Computed values

- SnGe2 (Cmcm), (001) surface, 6.9 Å film, hydrogen-capped: r2SCAN meta-GGA z<sub>max</sub> − z<sub>min</sub> of the non-H nuclei in the slab 4.588 Å, d<sub>min</sub> (non-H atoms only) 2.456 Å
- SiSn (I213), (001) surface, 3.6 Å film, hydrogen-capped: r2SCAN meta-GGA z<sub>max</sub> − z<sub>min</sub> of the non-H nuclei in the slab 1.681 Å, d<sub>min</sub> (non-H atoms only) 2.337 Å
- Si3Ge2Sn (I-4m2), (100) surface, 4.0 Å film, hydrogen-capped: HSE06 hybrid DFT z<sub>max</sub> − z<sub>min</sub> of the non-H nuclei in the slab 2.216 Å, d<sub>min</sub> (non-H atoms only) 2.344 Å
- SnSi3 (Pmmn), (100) surface, 8.1 Å film, hydrogen-capped: HSE06 hybrid DFT z<sub>max</sub> − z<sub>min</sub> of the non-H nuclei in the slab 6.158 Å, d<sub>min</sub> (non-H atoms only) 2.340 Å
- SiGe (C2), (100) surface, 7.9 Å film, hydrogen-capped: HSE06 hybrid DFT z<sub>max</sub> − z<sub>min</sub> of the non-H nuclei in the slab 7.158 Å, d<sub>min</sub> (non-H atoms only) 2.337 Å
- monoclinic GeSi<sub>5</sub> (P2<sub>1</sub>/m), (010) surface, 5.8 Å thick hydrogen-passivated film: HSE06 hybrid DFT z<sub>max</sub> − z<sub>min</sub> of the non-H nuclei in the slab 3.885 Å, d<sub>min</sub> (non-H atoms only) 2.340 Å
- SnGe3 (C2), (100) surface, 4.2 Å film, hydrogen-capped: r2SCAN meta-GGA z<sub>max</sub> − z<sub>min</sub> of the non-H nuclei in the slab 2.175 Å, d<sub>min</sub> (non-H atoms only) 2.428 Å
- Si (P21/m), (001) surface, 15.7 Å film, hydrogen-capped: HSE06 hybrid DFT z<sub>max</sub> − z<sub>min</sub> of the non-H nuclei in the slab 14.18 Å, d<sub>min</sub> (non-H atoms only) 2.279 Å
- 4H-Ge (P63/mmc), (10-11) surface, 7.6 Å film, hydrogen-capped: DFT (PBEsol) z<sub>max</sub> − z<sub>min</sub> of the non-H nuclei in the slab 7.243 Å, d<sub>min</sub> (non-H atoms only) 2.435 Å
- monoclinic SnGe<sub>5</sub> (P2<sub>1</sub>/m), (010) surface, 6.2 Å thick hydrogen-passivated film: r2SCAN meta-GGA z<sub>max</sub> − z<sub>min</sub> of the non-H nuclei in the slab 4.229 Å, d<sub>min</sub> (non-H atoms only) 2.433 Å